Within B3LYP-D4/C-PCM, the reaction intermediate of H2O2-driven oxidation of the Si-Si bond of Si(SiH3)(OH)2-SiH3, a molecular cluster model of silicon, in water (1 further explicit water, etchant at 1 mol/L, multistep oxidation; at this point: adduct) is found to have a Si–Si_LG distance (LG: leaving group) of 2.415 angstrom. the first intermediate in the aqueous cleavage of the Si-Si bond of Si(OH)3-SiH2PH2 (a cluster model of phosphorus-doped silicon) by OH⁻ (3 further explicit waters, etchant at 1 mol/L, associative path; at this point: adduct) was studied in B3LYP-D4/C-PCM, where its Si–Si_LG distance (LG: leaving group) equals 2.366 angstrom. Within B3LYP-D4/C-PCM, the intermediate in the aqueous cleavage of the Si-Si bond of Si(OH)2-Si on an edge of a ten-atom cage cut from silicon and capped with H, as on a (100) face (a cluster model of silicon) by HF with H3O⁺ (3 further explicit waters, etchant at 1 mol/L, its parts already together, associative path; at this point: adduct) is found to have a Si–Si_LG distance (LG: leaving group) of 2.501 angstrom, a length of the new Si-F bond of 1.757 angstrom and an entering group–reaction centre–leaving group bond angle of 175 degrees. Within B3LYP-D4/C-PCM, the transition state in the aqueous cleavage of the Si-Si bond of SiH2(SiH3)-SiH3 (a cluster model of silicon) by water (no further explicit waters, etchant at 1 mol/L, direct path with no adduct; at this point: Si-O forms, Si-Si breaks and H transfer) is found to have a Si–Si_LG distance (LG: leaving group) of 3.056 angstrom, a magnitude of the imaginary vibrational frequency of 248 cm⁻¹, a length of the forming Si–O bond of 1.819 angstrom and an attack angle relative to the bond to the leaving group of 75 degrees. Within B3LYP-D4/C-PCM, the first transition state in the aqueous oxidation of the Si-Si bond of SiH2(OH)-SiH3 (a cluster model of silicon) by H2O2 with HF (3 further explicit waters, etchant at 1 mol/L, its parts already together, multistep oxidation; at this point: Si-O forms and 5 H transfers) is found to have a Si–Si_LG distance (LG: leaving group) of 2.353 angstrom, a magnitude of the imaginary vibrational frequency of 349 cm⁻¹, a length of the forming Si–O bond of 2.329 angstrom and an attack angle relative to the bond to the leaving group of 87 degrees. transition state 2 for oxidative attack of aqueous H2O2 on the Si-Si bond of the Si model cluster SiF3-SiH2SiH3 (3 further explicit waters, etchant at 1 mol/L, multistep oxidation; at this point: H transfer) was studied in B3LYP-D4/C-PCM, where its Si–Si_LG distance (LG: leaving group) equals 2.343 angstrom and its magnitude of the imaginary vibrational frequency equals 411 cm⁻¹.